Computed values

compound  space group  system  theory  remark  result
*CH3C(CH)OH → *CH3C(CH)O + *H on CoSi2(111) (Si-terminated)  -  -  rev-vdW-DF2  -  O-H distance in the transition state (breaking bond) 1.41 Å; magnitude of the transition state's imaginary frequency (rigid slab) 1059 cm-1; net Bader charge on the adsorbate in the transition state -0.85 e; zero-point correction to the forward barrier -0.20 eV
one Nb atom on free-standing monolayer h-BN with a single B vacancy  -  -  rev-vdW-DF2 on r2SCAN+rVV10 geometries  not checked against measurements; assumes that the spin changes freely; leaving the opening costs more  barrier to pass through the sheet from where it lands 1.32 eV
gaseous FeO(OH)  -  name: hydroxooxoiron  ωB97M-V//ωB97X-D3(BJ)  the quartet is spin-contaminated, so the true gap may differ much; a ground state's spin is unsure  electronic energy of the quartet relative to the sextet 0.01 eV
bare W(110) slab  -  reaction Hf(NMe2)4 → C8H23HfN4* + H* (by C-H scission; Hf(NMe2)4 = tetrakis(dimethylamido)hafnium) at a full inhibitor layer of butylamine (bound by BuNH2 → C4H10N* + ½ H2; 6.1 per nm²), less one molecule per cell,, 1.48 nm² periodic slab, gas held at 10 Pa  transition-state theory on r2SCAN+rVV10  not checked against measurements; from a constrained structure, not a true saddle; with estimated vibrations  Arrhenius activation energy of the reaction from the adsorbed state (250 °C) 4.71 eV; log10 of the prefactor of the reaction from the adsorbed state in s⁻¹ (250 °C) 8.5; log10 of the rate constant of the reaction from the adsorbed state in s⁻¹ (250 °C) -36.8; log10 of the reaction probability per collision (250 °C) -50.9
(110) bcc W/(111) fcc Cu junction incorporating 7 interfacial O atoms per nm² of contact area  -  bottom-to-top order, 14:18 surface-cell match, maximum strain 1.3%, 6° twist between close-packed rows of successive crystals  r2SCAN  an idealized interface  net Bader charge per area of the O -8.3 e/nm²
TiSi2  Fddd  H at a vacancy trap on the Ti sublattice, H coordinated by 2 Si and 1 Ti, vacancy formation energy included, H referenced to H2 gas and removed Ti to elemental Ti  r2SCAN  not checked against measurements  solution energy (without zero-point energy) 4.46 eV; solution energy (with zero-point energy) 4.50 eV
bcc Mo(110)/melt-quenched Ti2ON/bcc Mo(110) junction with a Ti2ON thickness of about 10 Å  -  ensemble mean of 3 small samples, stack listed upward from the bottom, close-packed rows parallel  r2SCAN + Landauer transport  this method missed its lab check on sharp joins of pure metals; a learned potential made the glass  specific resistance 4.58 fΩ m²
AlCl2⁺ + NH2⁻ channel in the electron-impact ion-pair dissociation of gas-phase AlCl2(NH2)  -  -  ωB97M-V//ωB97X-D3(BJ)  not checked against measurements  thermochemical threshold energy at 0 K 11.70 eV
Sc-doped wurtzite GaN with Sc on 33.3% of cation sites  -  (0001) film, equibiaxial strain -3%, one SQS realization, cell contents Ga32Sc16N48  PBEsol  the same calculation in r2SCAN+rVV10 missed its lab check  optical permittivity perpendicular to c 6.16; optical permittivity along c 6.40
a 5-layer stack of BN in Ab Bc Ab Bc Ca stacking  -  sites lettered from the bottom, anions in capitals  rev-vdW-DF2 with spin-orbit coupling  not checked against measurements  conduction band minimum relative to the vacuum above (at M) -1.580 eV; share of the conduction band minimum on layer 1 from the bottom 0.00 %; share of the conduction band minimum on layer 2 from the bottom 7 %; share of the conduction band minimum on layer 3 from the bottom 20 %; share of the conduction band minimum on layer 4 from the bottom 37 %; share of the conduction band minimum on layer 5 from the bottom 36 %
stepped Ta(110) surface with a single Cu adatom at a close-packed step  -  -  transition-state theory on PBEsol  the same calculation in r2SCAN+rVV10 missed its lab check on barriers  rate per path of hopping on the terrace (25 °C) 1.5e+06 s⁻¹; rate per path of hopping on the terrace (100 °C) 2.4e+07 s⁻¹; rate per path of hopping on the terrace (250 °C) 5.5e+08 s⁻¹; rate per path of hopping on the terrace (400 °C) 3.1e+09 s⁻¹
reaction Al(iPr-amd)(CH3)* → Al(CH3)* + iPr-amd* on Cu(111)  -  iPr-amd: N,N'-diisopropylacetamidinate  harmonic transition-state theory on r2SCAN+rVV10//rev-vdW-DF2  the same calculation in rev-vdW-DF2 missed its lab check on barriers; the saddle has no imaginary mode on a rigid slab  log10 of the forward rate constant in s⁻¹ (200 °C) -0.3; log10 of the forward rate constant in s⁻¹ (300 °C) 1.8; log10 of the forward rate constant in s⁻¹ (400 °C) 3.3; log10 of the backward rate constant in s⁻¹ (300 °C, per site at unit coverages) 9.5
Hf(NEtMe)4 adsorbed on bare TiN(100)  -  molecular adsorption, coverage 0.56 nm⁻²  vdW-DF2  the same calculation in r2SCAN+rVV10 missed its lab check  adsorption energy (negative if bound) -1.50 eV
rutile SnO2  -  Er on Sn's site, charge -1, no free-carrier scattering, averaged over directions  PBEsol (partly with r2SCAN force constants) + T-matrix and Boltzmann transport  the same calculation in r2SCAN missed its lab check on dopants that give free carriers; the defect's scattering is probably a little low  threshold defect concentration (lowering the lattice thermal conductivity at 300 K by 10%) 3.2e+19 cm⁻³; threshold defect concentration (lowering the lattice thermal conductivity at 300 K by 50%) 5.3e+20 cm⁻³
ZrCu2Zn  Fm-3m  cell and coordinates from the r²SCAN meta-GGA  PBEsol + Boltzmann transport with a constant mean free path  the same calculation in r2SCAN missed its lab check  ordinary weak-field Hall coefficient at 295 K (negative if electron-like) 3.38 ×10⁻¹⁰ m³/C
gas-phase dissociative electron attachment e⁻ + SiPh(OMe)2 → SiPh(OMe) + OCH3⁻  -  -  PBE0-D3(BJ)//ωB97X-D3(BJ)  not checked against measurements  thermochemical threshold energy at 0 K 1.82 eV